According to r²SCAN, As1 Co1 Cu1 in No. 216 has a DOS within ~0.2 eV of EF of 0.858 states/eV per atom, an average vF of 4.396 10⁵ m/s, a modulus of rigidity (Hill average) of 31.74 GPa, a VRH-averaged elastic modulus E of 88.97 GPa, a c11 of 175.5 GPa and a c12 of 138.4 GPa.

According to LDA, TaRu7 in Fm-3m has a DOS within ~0.2 eV of EF of 0.992 states/eV per atom.

At the LDA level, Al5 Cu1 Ir1 Ta1 in No. 156 shows a DOS within ~0.2 eV of EF of 0.431 states/eV per atom.

At the LAK level, Au1 Cu2 Li1 in No. 119 (+0.8% (110) biaxial strain) shows a DOS within ~0.2 eV of EF of 0.251 states/eV per atom and an average vF of 10.35 10⁵ m/s.